Simulation summary

| Crystal | System | Functional | Remark | ¹⁷O C_Q [MHz] |
|---|---|---|---|---|
| amorphous InGaZnO4 (cooled at 3 K/ps) | O atom (bonded to 1 In, 1 Ga and 1 Zn; to 2 In and 1 Ga without the defect; 3.49 Å from the defect) at interstitial H (charge +1; as a hydroxyl; nearest metals Zn at 2.5 Å, In at 2.6 Å, Ga at 2.9 Å, Zn at 2.9 Å and Zn at 3.1 Å) | LAK on r2SCAN geometries | such values missed their lab check; a learned potential made the glass; includes a lasting rearrangement of the glass | -4.24 |